At the r²SCAN level, BaAgBiSe3 (P21/m) shows an atomic volume of 29.3 Å3/atom. According to PBEsol, Li2ZnSc2Se4S (Cm, #8) has an electron effective mass of 1.92 m_0. At the HSE06+D3 level, C2BiO3 (C2/m, #12) shows a unit cell dimension a of 10.13 Å, a lattice constant b of 7.908 Å, a unit-cell edge length c of 4.312 Å, a theoretical density of 5.441 g/cc, a ⟨dNN⟩ of 1.533 Å and a conventional-cell β of 97.00 deg. According to PBEsol, Mg2Hg3Zn3Se8 (P3m1, #156) (keeping the Mg2Hg3Zn3S8 lattice) (remark: doubtful: the gap is so narrow that the bands may be crossed or inverted) has a calculated E_gap of 0.12 eV. At the PBEsol level, YInSc2Te2 (P4mm, #99) (+0.8% biaxial strain parallel to (001)) shows a frequency of the lowest Γ-point optical mode (negative values denote imaginary frequencies) of 37.31 cm-1. According to PBEsol, CaGe4O9 (C2, #5) (-0.5% biaxial strain parallel to (010)) (remark: without LO-TO splitting) has a top zone-centre optical mode of 869 cm-1. According to HSE06, anatase-type SnO2 (I41/amd) has a heat of formation of -1.62 eV/atom. In the lab, SnO2 (P42/mnm) shows a formation enthalpy of -577.6 kJ/mol, or -1.995 eV/atom (298 K). At the PBEsol level, Hf8Pd (I4/mmm) (at 3 GPa) shows a frequency of the lowest Γ-point optical mode (negative values denote imaginary frequencies) of -43.91 cm-1. At the PET-OMat-S (machine-learned potential) level, VCo (Pm-3m, #221) shows an atomic volume of 12.2 Å3/atom. According to PET-MAD-S 1.6 (machine-learned potential), Au2Ag2In3Sn5 (Fmm2, #42) has a bulk elastic modulus of 61 GPa. According to mBEEF, Hf2Mn (I4/mmm, #139) has a density of states N(E) averaged over approximately EF ± 0.2 eV of 1.035 states/eV per atom and a Fermi velocity averaged over the Fermi surface of 3.250 10⁵ m/s. According to LDA, Sr4HfPbO8 (P2/m, #10) (+2.25% [001]/[010] shear strain) has a calculated minimum direct band gap of 1.963 eV. According to r²SCAN, MgPb2SSe2 (P3m1, #156) has an electron effective mass of 0.27 m_0. According to PBEsol, InGaAl4P6 (P3m1, #156) has a static k value of 11.4. According to PBEsol+DMFT, NbPtS3Se (Pm, #6) has a max. long-lived d moment (PM state) of 0.143 μB, a maximum instantaneous local moment of a d shell of 1.671 μB and a mass enhancement factor of 1.069. According to PET-OMAD-S (machine-learned potential), ordered WSi0.5Ge0.5 (Pmmm, #47) (remark: without LO-TO splitting) has a top zone-centre optical mode of 344 cm-1.